DFT results

Experimentally, CaZn2As2 (P-3m1) has a density of 5.06 g/cm³ (CaAl2Si2 type, X-ray density, X-ray diffraction). Calculations on CaZn2As2 in P-3m1, No. 164 with r2SCAN meta-GGA yield a calculated density of 5.12 g cm⁻³, a signed distance to the hull of all other phases (positive above) of -95 meV atom⁻¹ and a cohesive energy of the solid of 2.96 eV atom⁻¹.
With r2SCAN meta-GGA, we obtain for Ba2SrSc2O6 in I4/mmm, No. 139 a calculated density of 5.18 g cm⁻³, a signed distance to the hull of all other phases (positive above) of -5 meV atom⁻¹ and a cohesive energy of the solid of 6.18 eV atom⁻¹.
With r2SCAN meta-GGA, we obtain for KCO2(NO3) in Cm, No. 8 a calculated density of 1.93 g cm⁻³ and a cohesive energy of the solid of 4.57 eV atom⁻¹.
Calculations on Ra2BaPt2 in R-3m, No. 166 with r2SCAN meta-GGA yield a calculated density of 7.59 g cm⁻³, a cohesive energy of the solid of 3.96 eV atom⁻¹ and a total DOS at the Fermi energy of 0.332 per eV per atom.